{"compound": "potassium sodium manganese oxide (KNaMnO₂)", "space_group": "Cccm, no. 66", "method": "PBE+U", "net magnetic moment μ [μB per atom]": 0.00}
{"compound": "intermetallic PrAlSn", "space_group": "I4₁md, no. 109", "system": "-1.5% isotropic strain within the (001) plane", "method": "DFT-PBE", "net magnetic moment μ [μB per atom]": 0.82}
{"compound": "molybdenum chromium oxide (MoCrO₄)", "space_group": "Cmm2, no. 35", "system": "uniaxial [100] strain of -1%", "method": "DFT-PBE", "net magnetic moment μ [μB per atom]": 0.00}
{"compound": "titanium cobalt arsenide (Ti₆CoAs₄)", "space_group": "C2/m, no. 12", "method": "DFT-PBE", "net magnetic moment μ [μB per atom]": 0.00}
{"compound": "VTaSe4", "space_group": "P-6m2", "method": "DFT-r2SCAN", "net magnetic moment μ [μB per atom]": 0.16}
{"compound": "strontium cobalt silicide (SrCo₆Si₆)", "space_group": "Ibam, no. 72", "method": "DFT-PBE", "net magnetic moment μ [μB per atom]": 0.00}
{"compound": "VWSe₂Te₂", "space_group": "P6̄m2, no. 187", "system": "same cell size and shape as TaWSe₂Te₂", "method": "rev-vdW-DF2", "net magnetic moment μ [μB per atom]": 0.14}
{"compound": "Fe6GeSi", "space_group": "P4/mmm", "system": "+2% biaxial strain in the (001) plane, other dimensions held", "method": "PW91", "net magnetic moment μ [μB per atom]": 1.61}
{"compound": "NbMn2Al", "space_group": "Fm-3m", "system": "on the lattice of VMn2Al", "method": "PW91", "net magnetic moment μ [μB per atom]": 0.48}
{"compound": "strontium manganese antimonide (SrMn₂Sb₂)", "space_group": "P3̄m1, no. 164", "method": "rev-vdW-DF2", "remark": "not the ground state", "net magnetic moment μ [μB per atom]": 1.23}
{"compound": "spinel cobalt orthosilicate", "system": "+2.4% equibiaxial strain in (110), other strain components zero", "method": "DFT-PBEsol", "net magnetic moment μ [μB per atom]": 0.86}
{"compound": "cadmium manganese sulfide (CdMnS₂)", "space_group": "R3m, no. 160", "method": "WC", "remark": "not the ground state", "net magnetic moment μ [μB per atom]": 1.25}